Computed values

- Al2Se3 (P31): HSEsol calculated bandgap 2.7 eV [expt.: Al2Se3 (α): band gap = 3.1 eV]